Calculated properties

Cl-decorated O vacancy near the interface of amorphous Al2O3 on amorphous SiO2 (at a depth of 0.6 Å in amorphous Al2O3 from interface 1) was studied in hybrid DFT (HSE06) (remark: one site in one model; not checked against measurements), where its binding energy (positive if bound) relative to a free Cl atom (charge +1 before and after) equals 4.15 eV and its binding energy (positive if bound) relative to a free Cl atom (Fermi level at mid-gap of amorphous Al2O3) equals 3.45 eV. Within binary-encounter-Bethe (BEB) theory on G0W0 levels//ωB97X-D3(BJ), gaseous As(OEt) (name: ethoxoarsenic) (remark: not checked against measurements) is found to have a total electron-impact ionization cross section at 10 eV of 0.355 Å², a total electron-impact ionization cross section at 12 eV of 0.915 Å², a total electron-impact ionization cross section at 15 eV of 2.15 Å², a total electron-impact ionization cross section at 20 eV of 4.66 Å², a total electron-impact ionization cross section at 30 eV of 8.26 Å² and a total electron-impact ionization cross section at 50 eV of 11.1 Å². AlF2 on Rh(100) was studied in RPBE//rev-vdW-DF2 (remark: the same calculation in rev-vdW-DF2 missed its lab check), where its formation energy (against Al(s), HF(g) and H2(g)) equals -3.56 eV. Within r2SCAN on r2SCAN+rVV10 geometries, an N atom (in C6H18N3Ti; bonded to 2 C and Ti, and to Al of the surface; one of 2 alike) of the adsorbed product of the step Ti(NMe2)4 → Ti(NMe2)3* + NMe2* on bare AlN(10-10) (coverage 1.08 per nm²) (remark: the product may have lower forms) is found to have a Bader charge of N (ground state) of -1.42 e, a Bader charge of N (with the core hole, counting its charge) of -1.29 e, an adsorbate's gain of Bader electrons with the core hole (which overstates the charge transfer) of 0.22 and a range of the initial-state N 1s shifts over the like atoms (highest less lowest) of 0.17 eV. Within a mean-field microkinetic model on r2SCAN+rVV10//rev-vdW-DF2 (worse than guessing on published processes), thermal ALD of NiAl on Al-terminated NiAl(100) from Ni(dmap)2, then AlH3(N(CH3)3) (doses: 10 Pa for 2 s then 100 Pa for 10 s, with 5 s purges, dmap: 1-dimethylamino-2-propoxide) (remark: this model missed its lab check; growth from the precursor alone may be false; the precursor already loosens a ligand as it lands; the model has no sink for the precursor's carbon, so any that stays limits growth; saturation is unsure, as dense layers rebuild the surface; unlimited, CVD-like growth from an endless supply of gas, off the film's composition, with solid C favoured; the co-reactant alone keeps depositing its own metal) is found to have a net Al growth per cycle (200 °C) of 1400 atoms/nm² and a net Ni growth per cycle (200 °C) of 200 atoms/nm². Within hybrid DFT (HSE06), a vacancy of O next to a vacancy of Zr in HfZrO4 (space group Pc) (on the O site with 2 Hf + 1 Zr neighbours at a mean 2.11 Å, net spin 0 μB at charge +2 and 1 μB at charge +1, in a metastable form at charge +2) (remark: a lower electronic state was found; one charge would lose its carrier to a band) is found to have a mass-weighted displacement ΔQ between the charge states (+2/+1) of 5.21 amu^½ Å and a largest displacement of an atom between the charge states (+2/+1) of 0.98 Å. bulk diffusion of O in Al was studied in DFT (r2SCAN) (remark: this method missed its lab check), where its migration barrier of the interstitial O equals 1.24 eV. Within BEEF-vdW on rescaled rev-vdW-DF2 geometries, a layer of atomic oxygen on the (111) surface of copper (9.9 O atoms per nm²) (remark: the same calculation in rev-vdW-DF2 missed its lab check on pure metals; the layer reconstructs the surface, and other reconstructions may be lower; metastable, as a structure with a displaced host atom lies over 1 eV lower) is found to have a mean adsorption energy per O atom (O taken from gaseous H2O minus H2, negative if exothermic) of 1.34 eV.